{"compound": "WNbCSi", "space_group": "R3m", "system": "+3.6% biaxial strain in the (0001) plane", "method": "r²SCAN", "(0001) out-of-plane strain [%]": -4.436}